Within DFT (LDA), ordered Zn₀.₂Cd₀.₈Se₀.₄S₀.₆ (space group C2, #5) is found to have a hole effective mass m_h* harmonically averaged over directions of 0.222 m₀. Within DFT-r2SCAN, ordered Mg₀.₆Hg₀.₄Se₀.₁S₀.₁Te₀.₈ (space group Pm, #6) is found to have a hole effective mass m_h* harmonically averaged over directions of 0.232 m₀ and an energy relative to the composition-weighted average of Mg₃Hg₂STe₄ and Mg₃Hg₂SeTe₄ in their R3m forms of -0.885 meV/atom. H6 Ir1 Na1 Pb1 (space group F4̄3m, #216) was studied in DFT (LDA) (remark: doubtful), where its hole effective mass m_h* harmonically averaged over directions equals 2.384 m₀. Within PBEsol+D3, Zn2SnGeS6 (space group R3) is found to have a hole effective mass m_h* harmonically averaged over directions of 0.500 m₀. Within DFT-HSE06, Na2 O4 Rb1 Sb1 (space group I4̄2m, #121) (remark: doubtful) is found to have a hole effective mass m_h* harmonically averaged over directions of 3.348 m₀. Cs4H2FBr (space group Pmmm) was studied in DFT-PBEsol (remark: doubtful), where its hole effective mass m_h* harmonically averaged over directions equals 0.777 m₀. ordered AlAs₀.₅Sb₀.₅ (space group Pmc2₁, #26) was studied in optB88-vdW, where its hole effective mass m_h* harmonically averaged over directions equals 0.223 m₀, its Voigt–Reuss–Hill shear modulus equals 32.14 GPa, its polycrystalline Young's modulus (Hill) equals 81.06 GPa, its isotropic Poisson ratio (VRH) equals 0.261 and its empirically predicted hardness H_V equals 4.853 GPa. ordered PtSnMo₀.₅W₀.₅S₆ (space group C2, #5) was studied in r2SCAN+rVV10, where its hole effective mass m_h* harmonically averaged over directions equals 0.681 m₀ and its energy relative to the composition-weighted average of PtSnMoS₆ and PtSnWS₆ in their P312 forms equals -0.960 meV/atom. Within DFT-PBEsol, Al2 Te5 (space group I4/m, #87) is found to have a hole effective mass m_h* harmonically averaged over directions of 0.389 m₀, a Voigt–Reuss–Hill shear modulus of 19.41 GPa, a polycrystalline Young's modulus (Hill) of 45.12 GPa, a single-crystal elastic constant C11 of 48.45 GPa, a single-crystal elastic constant C12 of 1.02 GPa and a single-crystal elastic constant C13 of 9.70 GPa. Within DFT-r2SCAN, Al2 Mg1 S2 Se2 (space group P1, #1) (remark: doubtful) is found to have a hole effective mass m_h* harmonically averaged over directions of 1.605 m₀. Within mBJ, H4 Lu1 O4 Sc3 Se4 (space group Cm, #8) (remark: doubtful) is found to have a hole effective mass m_h* harmonically averaged over directions of 0.777 m₀. Within DFT-r2SCAN, Na2LaSbTe4 (space group P2/m) is found to have a hole effective mass m_h* harmonically averaged over directions of 0.352 m₀, a Voigt–Reuss–Hill shear modulus of 17.12 GPa, a polycrystalline Young's modulus (Hill) of 43.03 GPa, an isotropic Poisson ratio (VRH) of 0.257, a longitudinal acoustic velocity (polycrystalline average) of 3.213 km/s and a polycrystalline shear wave velocity of 1.837 km/s. Within r2SCAN+D3(BJ), Ga6 S1 Se5 (space group Cm, #8) is found to have a hole effective mass m_h* harmonically averaged over directions of 0.347 m₀. S1 Se1 Tl1 Y1 (space group P6₃mc, #186) was studied in DFT-PBEsol, where its hole effective mass m_h* harmonically averaged over directions equals 0.288 m₀, its Voigt–Reuss–Hill shear modulus equals 25.27 GPa, its polycrystalline Young's modulus (Hill) equals 64.23 GPa, its single-crystal elastic constant C11 equals 79.13 GPa and its single-crystal elastic constant C12 equals 28.78 GPa. Within r2SCAN+rVV10, SbVO4 (space group I41/a) is found to have a hole effective mass m_h* harmonically averaged over directions of 0.837 m₀. Hf3 Pt1 S8 (space group P2/m, #10) was studied in DFT (LDA), where its hole effective mass m_h* harmonically averaged over directions equals 0.612 m₀. Br5 Cl1 K1 Na2 Y1 (space group P1, #1) was studied in DFT-HSE06 (remark: doubtful), where its hole effective mass m_h* harmonically averaged over directions equals 6.507 m₀. Cd4 Hf1 O12 Sn3 (space group P1̄, #2) was studied in DFT-PBEsol, where its hole effective mass m_h* harmonically averaged over directions equals 2.228 m₀ and its energy relative to the composition-weighted average of CdSnO₃ and CdHfO₃ in their Pnma forms equals -3.166 meV/atom. Within DFT-HSE06, Ca2 N1 Sb1 Zn1 (space group P2₁/m, #11) is found to have a hole effective mass m_h* harmonically averaged over directions of 0.210 m₀. Ir2P3N (space group P21) was studied in N12, where its hole effective mass m_h* harmonically averaged over directions equals 0.302 m₀ and its energy relative to the composition-weighted average of IrN₂ and IrP₂ in their P21/c forms equals 136.7 meV/atom. Within vdW-DF3-opt2, F8 Si1 Sr2 (space group C2/m, #12) (remark: doubtful) is found to have a hole effective mass m_h* harmonically averaged over directions of 2.705 m₀. As1 Ba1 O6 Sb1 (space group P312, #149) was studied in DFT-r2SCAN (remark: doubtful), where its hole effective mass m_h* harmonically averaged over directions equals 3.125 m₀. Al2In2PAsSb2 (space group Amm2) was studied in OFR2, where its hole effective mass m_h* harmonically averaged over directions equals 0.131 m₀ and its energy relative to the composition-weighted average of Al₄PAsSb₂ and In₄PAsSb₂ in their Amm2 forms equals 8.204 meV/atom. Cs1 Pd1 Rb1 Se2 (space group Imm2, #44) was studied in DFT-r2SCAN, where its hole effective mass m_h* harmonically averaged over directions equals 1.232 m₀.